With hybrid DFT (HSE06), we obtain for a sheet of PbSe a calculated bandgap energy of 1.68 eV.
With MEAM (force field), we obtain for PtCu [P3m1] (+1.5% biaxial strain parallel to (0001)) a total energy per atom referenced to zero strain of 5.278 meV/atom and an average in-plane stress (σxx + σyy)/2 (tensile > 0) of 3.974 GPa.
Calculations on Ti2Ni2GaP [R3m] with DFT-LDA yield a calculated bandgap energy of 0.48 eV.
Calculations on CrN [I4/mmm] with DFT (PBEsol) yield a θD^el of 764.5 K.
With DFT (PBE), we obtain for WN [P63mc] (+2.4% biaxial strain parallel to (10-10), zero out-of-plane strain) an electronic density of states near the Fermi level (within about 0.2 eV) of 0.694 states/eV per atom and a Fermi-surface average of vF of 3.883 10⁵ m/s.
With DFT (PBEsol), we obtain for Hg2Ta2O7 pyrochlore a Poisson's ratio (Voigt–Reuss–Hill average) of 0.303, an aggregate compressional wave velocity VP of 5.176 km s⁻¹, a polycrystalline transverse sound velocity of 2.751 km s⁻¹ and a θD^el of 388.4 K.
With DFT (PBE), we obtain for Ca5Co2Hg [I4/mcm] a net spin moment of 0.25 μB/atom.
Calculations on a sheet of BiCl3 with DFT (PBE) yield a CBM depth below vacuum of 4.43 eV.